Simulation summary

Formula  Symmetry  Case  Method  Remark  Result
RuNi6Al7  P4/mmm  -  MACE-MPA-0 (machine-learned potential)  -  Hill shear modulus 78.41 GPa; isotropic Young's modulus in the Voigt–Reuss–Hill (VRH) scheme 204.2 GPa; single-crystal elastic constant C11 231.0 GPa; single-crystal elastic constant C12 144.9 GPa; single-crystal elastic constant C13 138.3 GPa; single-crystal elastic constant C33 242.2 GPa
CsCl-type ScAg  -  (110)-oriented surface, 12.0 Å film  GGA-PBEsol  -  E_vac − EF 3.67 eV
rhombohedral TiTaC2  R-3m, #166  B_C defect, 1 in 14  PET-MAD-S 1.6 (machine-learned potential)  -  substitution energy E_sub 0.54 eV
MnNiZn2  P4/mmm  -  DFT-LDA  -  theoretical Eg 0.00 eV
β-Li3Sb  -  (110)-oriented surface, 9.2 Å film  GGA-PBEsol  -  mean NN distance 2.702 Å; film thickness t from the outermost nuclear positions 7.154 Å; shortest interatomic contact 2.673 Å
MoReS2Te2  Cm  sheet, 2 layers  PBE+D3(BJ)  -  mean NN distance 2.492 Å; thickness d from the bottommost to the topmost atom 9.961 Å; mean interlayer d-spacing 6.367 Å
monoclinic ZrSnS2Se2  Pm, #6  -  PET-OMat-S+D3(BJ) (machine-learned potential)  -  wavenumber of the lowest-lying optical phonon at the Brillouin zone centre (negative if imaginary) 48.43 cm⁻¹
Cs4Ga3BSe12  P1  -  SevenNet-0 (machine-learned potential)  -  Hill shear modulus 2.27 GPa; isotropic Young's modulus in the Voigt–Reuss–Hill (VRH) scheme 6.32 GPa; maximum zone-centre phonon frequency ω_max of the modelled cell 499.8 cm⁻¹; mixing energy relative to CsBSe3 and CsGaSe3 in the P21/c structure 3.071 meV atom⁻¹; Poisson's ratio from the Hill-averaged bulk and shear moduli 0.391; isotropic aggregate VP 1.762 km/s
rhombohedral CsCaH3  R-3m, #166  Na_Ca defect, under -1% of biaxial strain in the (111) plane (on the ordered crystal's own axes), 1 in 7  r2SCAN meta-GGA  -  M_tot per cell 1 Bohr magnetons; maximum local spin moment 0.105 Bohr magnetons
hexagonal ordered Ta0.5Nb0.5C  P-6m2, #187  V_C^{0} defect (next to 6 Nb), 32-atom cell, from the pure elements  MACE-MPA-0 (machine-learned potential)  -  defect formation energy 0.47 eV
rhombohedral ordered Na0.5K0.5Cl  R-3m, #166  -  DFT-LDA  doubtful: it includes the strain energy of another functional's geometry  formation energy -2.02 eV atom⁻¹
rhombohedral InCu3O2  R-3m, #166  -  GGA-PBEsol  -  DOS within ~0.2 eV of EF 0.078 states/eV per atom; Hill shear modulus 9.62 GPa; isotropic Young's modulus in the Voigt–Reuss–Hill (VRH) scheme 27.35 GPa; single-crystal elastic constant C11 75.89 GPa; single-crystal elastic constant C12 40.56 GPa; single-crystal elastic constant C13 52.30 GPa
MgSnSi2O6  C2/c  -  r2SCAN meta-GGA  -  V/N 11.7 Å^3/atom
hexagonal Li2AuP  P63/mmc, #194  (0001)-oriented surface, 7.8 Å film  GGA-PBE  -  DOS within ~0.2 eV of EF 0.089 states/eV per atom
monoclinic ordered Mg0.6Zn0.4O  C2/m, #12  (100)-oriented surface, 17.3 Å film  GGA-PBEsol  -  theoretical Eg 0.24 eV
monoclinic ordered Mg0.5Zn0.5O  Cm, #8  V_Mg^{0} defect (site 1 of 2), 36-atom cell  BLYP+D3  -  M_tot per cell 2 Bohr magnetons; maximum local spin moment 0.363 Bohr magnetons
rock-salt MgO  -  Li_i^{0} defect, 54-atom cell, O-rich  DFT-LDA  doubtful: it includes the strain energy of another functional's geometry  defect formation energy 4.90 eV
ZrPI  P3m1  sheet, 2 layers  DFT-LDA  -  cleavage energy Ecl 0.38 J/m2
tetragonal InBi  P4/nmm, #129  Sn_Bi defect, 25% Sn  WC  -  DOS within ~0.4 eV of EF 0.449 states/eV per atom
Zn2GeSiN4  Pc  neutral Ge-on-Zn antisite (site 2 of 2), 32-atom cell  HSE06@PBE  -  theoretical largest Eg near the Fermi energy 2.158 eV; theoretical energy gap between occupied and unoccupied states 1.923 eV
orthorhombic ordered Ga0.6Al0.4As  Imm2, #44  (100)-oriented surface, 8.1 Å film  SCAN  doubtful: it includes the strain energy of another functional's geometry  surface formation energy 0.78 J/m2
orthorhombic ScAl2InN4  Cmmm, #65  -  optB88-vdW  -  maximum zone-centre phonon frequency ω_max of the modelled cell 706.5 cm⁻¹
Ta2PdSe6  -  Cl substituting for Se (site 3 of 3) in a sheet, 16.7% Cl  GGA-PBE  -  DOS within ~0.4 eV of EF 0.284 states/eV per atom
CaF2-type CoSi2  -  (111)-oriented surface, 9.2 Å film  WC  -  DOS within ~0.2 eV of EF 0.695 states/eV per atom